B3LYP-D4/C-PCM with 12 explicit outer waters gives [Cu(C6H5O7)(H2O)3]- in aqueous media (octahedral, doublet, ligand bound by 1 alcohol OH and 2 carboxyl O, protonated at coordinated alcohol O; ligand, in any protonation state: citrate) a mean length of the Cu–O bonds to the ligand's carboxyl donors of 1.989 Å, a mean bond length from Cu to the ligand's alcohol OH of 2.349 Å, a Cu–water bond distance (avg.) of 2.145 Å, a number of hydrogen bonds accepted from the solute by outer-shell water molecules of 6 and a number of solute–outer water hydrogen bonds with the solute as acceptor of 10.
B3LYP-D4/C-PCM with 12 explicit outer waters gives aqueous [Cu(C3H3O4)(H2O)4]⁺ (square pyramidal, doublet, ligand bound by 1 carboxyl O, protonated at carboxyl O; ligand, in any protonation state: malonate) a mean length of the Cu–O bonds to the ligand's carboxyl donors of 1.991 Å, a Cu–water bond distance (avg.) of 2.075 Å, a number of hydrogen bonds accepted from the solute by outer-shell water molecules of 7 and a number of solute–outer water hydrogen bonds with the solute as acceptor of 5.